Calculated properties

Task: estimate the r2SCAN meta-GGA result for CuIn$_{2}$ (Fm-3m).
Answer: shortest Cu–In bond length 2.73 Å

Q: What does r2SCAN meta-GGA give for TiNb$_{3}$N$_{4}$ (Pm-3m)?
A: The 3d-projected local density of states at the Fermi level per eV per titanium atom is 0.83, the 4d-projected local density of states at the Fermi level per eV per niobium atom is 0.72 and the 2p-projected local density of states at the Fermi level per eV per nitrogen atom is 0.14.

Task: estimate the r²SCAN+rVV10 result for C$_{10}$H$_{15}$CuN$_{3}$O$_{4}$ (P-1).
Answer: formation enthalpy -0.34 eV per atom

Task: estimate the r²SCAN+rVV10 result for La2ScZrSb4 (P2/m).
Answer: σ$_{abs}$/V for a small spherical nanoparticle in water at λ = 400–700 nm 13 μm²/μm³ and σ$_{abs}$/V for a small spherical nanoparticle in water at λ = 700–1350 nm 4.9 μm²/μm³

Q: What does r2SCAN meta-GGA give for Zr6AuZn5 (Immm)?
A: The shear modulus μ is 38.3 GPa, the Young's modulus is 104 GPa, the Poisson's ratio (μ) is 0.35, the volumetric mass density is 7.93 g/cc, the K is 118 GPa and the universal elastic anisotropy (A$_{U}$) is 1.9.

Task: estimate the r2SCAN meta-GGA result for Cu$_{4}$ZnGe (Cmcm).
Answer: mean Bader basin volume V$_{Bader}$ of Cu 12.3 Å³, mean Bader basin volume V$_{Bader}$ of Zn 15.0 Å³ and mean Bader basin volume V$_{Bader}$ of Ge 15.4 Å³

Task: estimate the r²SCAN shifted to the HSE06 gap result for AgSeO4 (Pnma, No. 62).
Answer: calculated E$_{onset}$ − E$_{g}$ 0.11 eV, threshold energy for direct absorption of 10 per micrometer 2.19 eV, linear absorption coefficient (direct transitions, 589 nm) 0.00 per μm and photovoltaic efficiency limit of a 0.5 μm film from direct optical transitions 18.7 %

Q: What does r2SCAN meta-GGA give for HfZr2Cu3Al3 (Amm2)?
A: The g(E$_{F}$) is 0.31 per eV per atom.

Q: What does r²SCAN+rVV10 give for Nb$_{2}$Te$_{3}$ (C2/m)?
A: The elastic modulus c$_{11}$ is 75.0 GPa, the elastic modulus c$_{12}$ is 47.2 GPa, the elastic modulus c$_{13}$ is 31.8 GPa, the elastic modulus c$_{22}$ is 133 GPa, the elastic modulus c$_{23}$ is 49.4 GPa and the elastic modulus c$_{33}$ is 119 GPa.

Q: What does r2SCAN meta-GGA give for TaRhZn2 (P4mm)?
A: The incompressibility is 158 GPa.

Task: estimate the r²SCAN+U result for Ac2FeRhO6 (P21/c).
Answer: formation enthalpy -2.66 eV per atom

Q: What does r2SCAN meta-GGA give for Ti$_{3}$MoZn (Cmcm)?
A: The g(E$_{F}$) is 0.75 per eV per atom.